Simulation summary

formula & system & functional & remark & quadrupole coupling C_Q of ⁶⁷Zn [MHz] & field-gradient asymmetry η \\
\hline
InGaZnO$_4$ (amorphous, low density, 5.24 g/cm³) & Zn atom (bonded to 4 O; 3.55 Å from the defect) at interstitial H (charge -1; as H on metal; nearest metals Ga at 1.6 Å, Zn at 1.8 Å, Ga at 3.0 Å, Zn at 3.2 Å and Ga at 3.3 Å) & r²SCAN & such values missed their lab check; a learned potential made the glass; usually not the lowest form at this charge & -25.8 & 0.26 \\